Computed values

1. Bi2S3, sheet: LAK E_vac − E_VBM 6.84 eV
2. Ca3SbN (Pm-3m), +2% uniaxial strain along [110], other dimensions held: PET-OMat-S (machine-learned potential) (remark: without LO-TO splitting) highest Γ-point phonon frequency 312 cm^-1